Compound; Symmetry; Functional; Remark; Ratio of bulk to shear moduli (K/G); Longitudinal sound velocity [km/s]; Shear-wave speed cs [km/s]; Mean acoustic wave velocity [km/s]; θD [K]; Minimum lattice thermal conductivity [W m-1 K-1]
ScRh₂Ge; I4/mmm; DFT-r2SCAN; metallic, and in good metals electrons carry most of the heat; 2.41; 5.64; 2.92; 3.27; 395; 1.1
Sb4As2Se3; C2/m; r²SCAN+rVV10; -; 1.54; 3.27; 1.93; 2.14; 211; 0.43
MgRuSn; P4/nmm; DFT-r2SCAN; metallic, and in good metals electrons carry most of the heat; 2.35; 4.32; 2.25; 2.52; 277; 0.67
Rb3SnBr6; R-3; r²SCAN+rVV10; -; 1.68; 2.00; 1.15; 1.28; 113; 0.21
Ca3Pd2In3Ge; P-62m; DFT-r2SCAN; metallic, and in good metals electrons carry most of the heat; 1.98; 4.11; 2.26; 2.52; 263; 0.59
GaAl₂C; R3̄m; DFT-r2SCAN; metallic, and in good metals electrons carry most of the heat; 1.88; 7.04; 3.93; 4.37; 532; 1.4
Sc₄GaC₂As; P6̄m2; DFT-r2SCAN; metallic, and in good metals electrons carry most of the heat; 1.55; 6.68; 3.93; 4.36; 507; 1.2
ordered Ba₀.₅Ca₀.₅LaIn₂; R3̄m; DFT-r2SCAN; metallic, and in good metals electrons carry most of the heat; 2.14; 3.27; 1.75; 1.96; 183; 0.37